Calculated properties

* Sn5Ge8Si (Cm), neutral vacancy on the Ge sublattice (site 1 of 8), 42-atom supercell: r²SCAN DOS within ~0.4 eV of E_F 0.166 states/eV per atom
* ZrTe5 (Cmcm), Pd substituting for Zr, 1 in 6: HSE06+SOC (remark: doubtful) theoretical highest occupied to lowest unoccupied eigenvalue gap 0.156 eV
* NbNiSn (F-43m): r²SCAN atomic volume 18 Å³ per atom
* Li2SrSnSe4 (lithium strontium tin selenide) (I-42m), (1 0 0) face, 3.5 Å slab: PBEsol+D3(BJ) CBM depth below vacuum 3.7 eV
* Zr2S (zirconium sulfide) (P63/mmc), neutral vacancy on the S sublattice, 24-atom supercell: HSE DOS within ~0.4 eV of E_F 0.410 states/eV per atom
* MnRuBiP3 (Pm): MACE-MPA-0 (machine-learned potential) atomic volume 16 Å³ per atom
* BaMn2Ge2 (I4/mmm), (101) surface, 11.5 Å film: HSE (remark: doubtful: it includes the strain energy of another functional's geometry) surface energy γ 0.9 J/m²
* monoclinic ZrO2 (1 1 0) surface, 10.9 Å slab: GGA-PBEsol CBM depth below vacuum 2.2 eV; vs measured: ZrO2 (phase not stated): electron affinity 2.5 eV
* PtSnNb2S8 (platinum tin niobium sulfide) (Pm): r2SCAN+rVV10 E_f -0.9 eV/atom
* In4GaP2As3 (1 0 0) surface (C2), 9.3 Å slab: GGA-PBEsol CBM depth below vacuum 3.8 eV
* Cd2HgTe3 (cadmium mercury telluride) (Cmc21), (0 1 0) face, 11.9 Å slab: HSE ⟨d_NN⟩ 2.788 Å, distance between the top and bottom atomic planes of the slab 9.888 Å, minimum interatomic distance 2.700 Å
* rosiaite-type CaSb2O6: mTASK harmonic average of the effective mass of holes over crystal directions 3.598 mₑ
* Ba2PtPd (P21/m): r²SCAN E_f -0.7 eV/atom
* FeAl3Si2 (iron aluminum silicide) (Pbcn), Zn on the Fe site, 25% Zn doping: HSEsol DOS within ~0.4 eV of E_F 0.212 states/eV per atom
* ordered PbS0.2Te0.8 (C2/m): r2SCAN+rVV10 atomic volume 32 Å³ per atom
* SrCu2O4 (strontium copper oxide) (I41/a), Se on the O site, 1/16 substitution: DD-RSH-CAM theoretical largest gap near E_F 1.925 eV, theoretical highest occupied to lowest unoccupied eigenvalue gap 1.925 eV